DFT results

CaO6Si2Zn clinopyroxene, Li substituting for Zn (LiZn)
functional: r2SCAN with HSE06 band edges
remark: further charges may be stable
zero-phonon line (ZPL) for electron capture at q = 0: 4.85 eV
Franck-Condon shift d_FC for capture of an electron by a center of charge 0: 1.30 eV
mean phonon energy ħω for electron capture at q = 0: 82 meV
lower bound on the HR factor for electron capture at charge 0: 15.8
configuration-coordinate crossing-point barrier for electron capture by the 0 charge state: 2.42 eV
peak emission energy E_em for electron capture at charge 0 (if radiative): 3.55 eV

orthorhombic rubidium cadmium chloride (Pnma), Tm substituting for Cd (TmCd)
functional: r2SCAN+rVV10 with HSE06 band edges
remark: further charges may be stable
ZPL position for hole capture by a center of charge 0: 3.99 eV
reorganisation energy λ for hole capture by a centre of charge 0: 1.31 eV
average phonon energy for hole capture in charge state 0: 21 meV
S (Huang–Rhys, lower bound) for h⁺ capture at q = 0: 61.1
classical activation energy for non-radiative capture of a hole by the defect with charge 0: 1.38 eV
free-to-bound emission peak (radiative hole capture, initial q = 0): 2.68 eV

triclinic F3OSb (P-1), Si substituting for Sb (SiSb), lattice site 2i, frac. coords [0.03, 0.03, 0.21]
functional: r2SCAN+rVV10 with HSE06 band edges
remark: further charges may be stable
zero-phonon line (ZPL) for electron capture at q = 0: 2.24 eV
Franck-Condon shift d_FC for capture of an electron by a center of charge 0: 2.30 eV
mean phonon energy ħω for electron capture at q = 0: 60 meV
configuration-coordinate crossing-point barrier for electron capture by the 0 charge state: 0.00 eV

orthorhombic rubidium molybdenyl iodate (Pna21), Rb self-interstitial (Rb_{i})
functional: r2SCAN with HSE06 band edges
remark: further charges may be stable
ZPL position for hole capture by a center of charge 0: 2.88 eV
reorganisation energy λ for hole capture by a centre of charge 0: 0.77 eV
average phonon energy for hole capture in charge state 0: 78 meV
classical activation energy for non-radiative capture of a hole by the defect with charge 0: 1.43 eV
free-to-bound emission peak (radiative hole capture, initial q = 0): 2.10 eV
photoluminescence linewidth at 300 K for recombination of a valence-band hole with the defect in charge state 0: 0.61 eV

Ag2Ta4O11 (R-3c), Ni on Ta's site, site 6b at 0 0 0
functional: r2SCAN with HSE06 band edges
zero-phonon line (ZPL) for electron capture at q = -2: 2.60 eV
Franck-Condon shift d_FC for capture of an electron by a center of charge -2: 0.95 eV
mean phonon energy ħω for electron capture at q = -2: 76 meV
lower bound on the HR factor for electron capture at charge -2: 12.6
configuration-coordinate crossing-point barrier for electron capture by the -2 charge state: 0.71 eV
peak emission energy E_em for electron capture at charge -2 (if radiative): 1.65 eV

zinc-blende AlP (F-43m), P on Al's site
functional: DD-RSH-CAM
ZPL position for hole capture by a center of charge +1: 1.39 eV
reorganisation energy λ for hole capture by a centre of charge +1: 0.33 eV
average phonon energy for hole capture in charge state +1: 43 meV
S (Huang–Rhys, lower bound) for h⁺ capture at q = +1: 7.8
classical activation energy for non-radiative capture of a hole by the defect with charge +1: 0.84 eV
free-to-bound emission peak (radiative hole capture, initial q = +1): 1.06 eV

monoclinic Pt2S6Sn (C2/m), F substituting for S (FS), lattice site 4i, frac. coords [0.33, 0, 0.9]
functional: r2SCAN+rVV10 with HSE06 band edges
zero-phonon line (ZPL) for electron capture at q = +1: 0.97 eV
Franck-Condon shift d_FC for capture of an electron by a center of charge +1: 0.71 eV
mean phonon energy ħω for electron capture at q = +1: 17 meV
lower bound on the HR factor for electron capture at charge +1: 40.6
configuration-coordinate crossing-point barrier for electron capture by the +1 charge state: 0.03 eV

monoclinic C8H8O2 (P21/c), vacant C site (VC), atomic position 4e: 0.16, 0.02, 0.38
functional: r2SCAN+rVV10 with HSE06 band edges
zero-phonon line (ZPL) for electron capture at q = +1: 3.50 eV
Franck-Condon shift d_FC for capture of an electron by a center of charge +1: 0.33 eV
mean phonon energy ħω for electron capture at q = +1: 151 meV
configuration-coordinate crossing-point barrier for electron capture by the +1 charge state: 7.67 eV
peak emission energy E_em for electron capture at charge +1 (if radiative): 3.17 eV
FWHM at 300 K of the luminescence from electron capture by a centre of charge +1: 0.52 eV

TiO2-II (Pbcn), Si on Ti's site
functional: r2SCAN with HSE06 band edges
zero-phonon line (ZPL) for electron capture at q = +1: 3.43 eV
Franck-Condon shift d_FC for capture of an electron by a center of charge +1: 1.01 eV
mean phonon energy ħω for electron capture at q = +1: 60 meV
lower bound on the HR factor for electron capture at charge +1: 16.8
configuration-coordinate crossing-point barrier for electron capture by the +1 charge state: 1.44 eV
peak emission energy E_em for electron capture at charge +1 (if radiative): 2.42 eV

monoclinic CuSe2Y (P2/m), interstitial H (H_{i})
functional: r2SCAN with HSE06 band edges
remark: further charges may be stable
zero-phonon line (ZPL) for electron capture at q = 0: 0.84 eV
Franck-Condon shift d_FC for capture of an electron by a center of charge 0: 0.27 eV
mean phonon energy ħω for electron capture at q = 0: 37 meV
lower bound on the HR factor for electron capture at charge 0: 7.2
configuration-coordinate crossing-point barrier for electron capture by the 0 charge state: 0.30 eV
peak emission energy E_em for electron capture at charge 0 (if radiative): 0.57 eV

cassiterite (stannic oxide), Au substituting for Sn (AuSn)
functional: DD-RSH-CAM
remark: further charges may be stable
ZPL position for hole capture by a center of charge 0: 2.51 eV
reorganisation energy λ for hole capture by a centre of charge 0: 1.25 eV
average phonon energy for hole capture in charge state 0: 62 meV
S (Huang–Rhys, lower bound) for h⁺ capture at q = 0: 20.1
classical activation energy for non-radiative capture of a hole by the defect with charge 0: 0.32 eV
free-to-bound emission peak (radiative hole capture, initial q = 0): 1.26 eV

gallium antimonide, interstitial Fe (Fe_{i})
functional: r2SCAN+rVV10 with HSE06 band edges
remark: further charges may be stable
ZPL position for hole capture by a center of charge 0: 0.63 eV
reorganisation energy λ for hole capture by a centre of charge 0: 0.13 eV
average phonon energy for hole capture in charge state 0: 20 meV
S (Huang–Rhys, lower bound) for h⁺ capture at q = 0: 6.5
classical activation energy for non-radiative capture of a hole by the defect with charge 0: 0.50 eV
free-to-bound emission peak (radiative hole capture, initial q = 0): 0.51 eV

monoclinic Ge2O6Ti (C2/c), Ti self-interstitial (Ti_{i})
functional: r2SCAN with HSE06 band edges
remark: further charges may be stable
zero-phonon line (ZPL) for electron capture at q = +4: 3.03 eV
Franck-Condon shift d_FC for capture of an electron by a center of charge +4: 0.78 eV
mean phonon energy ħω for electron capture at q = +4: 68 meV
lower bound on the HR factor for electron capture at charge +4: 11.4
configuration-coordinate crossing-point barrier for electron capture by the +4 charge state: 1.63 eV
peak emission energy E_em for electron capture at charge +4 (if radiative): 2.25 eV

cubic Mg3O4Zn (P-43m), Li substituting for Mg (LiMg)
functional: r2SCAN with HSE06 band edges
remark: further charges may be stable
zero-phonon line (ZPL) for electron capture at q = 0: 2.67 eV
Franck-Condon shift d_FC for capture of an electron by a center of charge 0: 1.01 eV
mean phonon energy ħω for electron capture at q = 0: 56 meV
lower bound on the HR factor for electron capture at charge 0: 18.1
configuration-coordinate crossing-point barrier for electron capture by the 0 charge state: 0.67 eV
peak emission energy E_em for electron capture at charge 0 (if radiative): 1.65 eV

tetragonal AsInS4 (I-4), vacant S site (VS)
functional: r2SCAN+rVV10 with HSE06 band edges
ZPL position for hole capture by a center of charge -1: 2.13 eV
reorganisation energy λ for hole capture by a centre of charge -1: 0.57 eV
average phonon energy for hole capture in charge state -1: 22 meV
S (Huang–Rhys, lower bound) for h⁺ capture at q = -1: 25.3
classical activation energy for non-radiative capture of a hole by the defect with charge -1: 1.07 eV
free-to-bound emission peak (radiative hole capture, initial q = -1): 1.56 eV

YAM (yttrium aluminum monoclinic), vacant Al site (VAl), atomic position 4e: 0.09, 0.68, 0.38
functional: r2SCAN with HSE06 band edges
zero-phonon line (ZPL) for electron capture at q = -2: 3.37 eV
Franck-Condon shift d_FC for capture of an electron by a center of charge -2: 1.43 eV
mean phonon energy ħω for electron capture at q = -2: 56 meV
lower bound on the HR factor for electron capture at charge -2: 25.7
configuration-coordinate crossing-point barrier for electron capture by the -2 charge state: 0.66 eV
peak emission energy E_em for electron capture at charge -2 (if radiative): 1.94 eV

tetragonal As4CdMgSi2 (I-4), O substituting for As (OAs)
functional: r2SCAN with HSE06 band edges
zero-phonon line (ZPL) for electron capture at q = 0: 0.94 eV
Franck-Condon shift d_FC for capture of an electron by a center of charge 0: 0.61 eV
mean phonon energy ħω for electron capture at q = 0: 26 meV
configuration-coordinate crossing-point barrier for electron capture by the 0 charge state: 0.04 eV

monoclinic BrGaPo (P21/c), Br self-interstitial (Br_{i})
functional: r2SCAN+rVV10 with HSE06 band edges
zero-phonon line (ZPL) for electron capture at q = 0: 1.21 eV
Franck-Condon shift d_FC for capture of an electron by a center of charge 0: 0.50 eV
mean phonon energy ħω for electron capture at q = 0: 14 meV
configuration-coordinate crossing-point barrier for electron capture by the 0 charge state: 0.25 eV
peak emission energy E_em for electron capture at charge 0 (if radiative): 0.71 eV
FWHM at 300 K of the luminescence from electron capture by a centre of charge 0: 0.38 eV

rhombohedral Al4CdSSb4 (R3m), F substituting for S (FS)
functional: r2SCAN+rVV10 with HSE06 band edges
zero-phonon line (ZPL) for electron capture at q = 0: 0.92 eV
Franck-Condon shift d_FC for capture of an electron by a center of charge 0: 0.93 eV
mean phonon energy ħω for electron capture at q = 0: 9 meV
lower bound on the HR factor for electron capture at charge 0: 99.7
configuration-coordinate crossing-point barrier for electron capture by the 0 charge state: 0.00 eV

orthorhombic AlNOZn (Pmc21), vacant N site (VN)
functional: r2SCAN with HSE06 band edges
remark: further charges may be stable
zero-phonon line (ZPL) for electron capture at q = +3: 2.75 eV
Franck-Condon shift d_FC for capture of an electron by a center of charge +3: 1.13 eV
mean phonon energy ħω for electron capture at q = +3: 38 meV
lower bound on the HR factor for electron capture at charge +3: 29.6
configuration-coordinate crossing-point barrier for electron capture by the +3 charge state: 0.58 eV
peak emission energy E_em for electron capture at charge +3 (if radiative): 1.62 eV

orthorhombic AgAlSeTe (I212121), vacant Al site (VAl)
functional: r2SCAN+rVV10 with HSE06 band edges
ZPL position for hole capture by a center of charge -2: 1.16 eV
reorganisation energy λ for hole capture by a centre of charge -2: 0.16 eV
free-to-bound emission peak (radiative hole capture, initial q = -2): 1.00 eV
photoluminescence linewidth at 300 K for recombination of a valence-band hole with the defect in charge state -2: 0.22 eV

tetragonal barium tetrafluorostannate (P4/nmm), vacant F site (VF), 2c position, (x, y, z) = (0.25, 0.25, 0.81)
functional: r2SCAN+rVV10 with HSE06 band edges
ZPL position for hole capture by a center of charge 0: 3.50 eV
reorganisation energy λ for hole capture by a centre of charge 0: 1.30 eV
free-to-bound emission peak (radiative hole capture, initial q = 0): 2.20 eV
photoluminescence linewidth at 300 K for recombination of a valence-band hole with the defect in charge state 0: 0.64 eV

MoTe2 (P-6m2), Re on Mo's site, site 2h at 1/3 2/3 0.32
functional: r2SCAN+rVV10 with HSE06 band edges
ZPL position for hole capture by a center of charge 0: 0.84 eV
reorganisation energy λ for hole capture by a centre of charge 0: 0.25 eV
average phonon energy for hole capture in charge state 0: 14 meV
S (Huang–Rhys, lower bound) for h⁺ capture at q = 0: 17.4
classical activation energy for non-radiative capture of a hole by the defect with charge 0: 0.36 eV
free-to-bound emission peak (radiative hole capture, initial q = 0): 0.59 eV

Ba2HfTiO6 (P4mm), Al on Ti's site
functional: r2SCAN with HSE06 band edges
zero-phonon line (ZPL) for electron capture at q = 0: 3.13 eV
Franck-Condon shift d_FC for capture of an electron by a center of charge 0: 1.13 eV
mean phonon energy ħω for electron capture at q = 0: 51 meV
lower bound on the HR factor for electron capture at charge 0: 21.9
configuration-coordinate crossing-point barrier for electron capture by the 0 charge state: 0.89 eV
peak emission energy E_em for electron capture at charge 0 (if radiative): 2.00 eV